Calculated properties

r2SCAN predicts that an O atom (bonded to 1 In, 1 Ga and 2 Zn; 2.80 Å from the defect) at an O vacancy (charge 0; the missing O was bonded to 1 In, 2 Ga and 1 Zn; nearest metals Zn at 1.7 Å, Ga at 1.8 Å, Ga at 1.9 Å, In at 2.5 Å and Zn at 3.7 Å) in amorphous InGaZnO4 of low density (5.24 g/cm³) (remark: such values missed their lab check; a learned potential made the glass; the sign means little, as η is near 1) has a ¹⁷O QCC (C_Q) of -4.24 MHz and a quadrupolar asymmetry of 0.90.